{"compound": "low-density a-InGaZnO4 (ρ = 5.53 g/cm³)", "system": "O atom (bonded to 1 In, 1 Ga and 1 Zn; 3.69 Å from the defect) at interstitial H (charge -1; as a hydroxyl; nearest metals Zn at 2.5 Å, Ga at 2.6 Å, In at 2.7 Å, Zn at 2.8 Å and Ga at 3.0 Å)", "method": "HSE06 on r2SCAN geometries", "remark": "such values missed their lab check; a learned potential made the glass; the structure isn't a minimum in HSE06; metals trap two of the electrons, and in HSE06 such forms are almost never as stable as charge +1; includes a lasting rearrangement of the glass", "¹⁷O quadrupole coupling constant (C_Q) [MHz]": -3.76}